DFT results

dimer-reconstructed Si(100)-(2×1) surface with each dimer atom capped by one Br, etch step (*Si)2SiBr2 + HBr(g) → (*Si)SiBr3 + *SiH (HBr breaking the Si-Si back bond; once the site has reacted with 1 Br2), in-plane supercell area: 1.18 nm2 by r2SCAN+rVV10 (remark: includes the strain of a crowded layer; one ligand starts as a bridge to another atom; other bonds change too) -> length of the new Si-Br bond in the product 2.27 Å, length of the new Si-H bond in the product 1.50 Å